First-principles data

Calculations on a substitutional titanium atom in bcc molybdenum (1 out of 32) with TPSS (remark: doubtful: it includes the strain energy of another functional's geometry) yield a ΔE_sub of -0.93 eV.
Calculations on a chlorine-for-oxygen substitution (1-fold site) in a sheet of copper(II) sulfate (CuSO₄) (1 out of 16) with r2SCAN+D3(BJ)-ATM (remark: not the ground state) yield a ΔE_sub of 1.12 eV.